First-principles data

crystal & system & theory & remark & core-level O 1s binding-energy shift (relative to its element's mean in the defect-free film) [eV] \\
\hline
amorphous InGaZnO4 of low density (5.53 g/cm³) & O atom (neighbours Ga at 1.82 Å (which has 4 O), Ga at 1.86 Å (4 O), Zn at 2.02 Å (4 O); 2.41 Å from the defect) at an O vacancy (charge +2; the missing O was bonded to 3 Ga and 1 Zn; nearest metals Ga at 2.1 Å, Zn at 2.3 Å, Ga at 2.4 Å, Ga at 2.4 Å and Ga at 3.1 Å) & LAK ΔSCF on r2SCAN geometries & not checked against measurements; a learned potential made the glass; without the cell's charged background, about 0.2 eV higher per unit of positive charge & 0.95 \\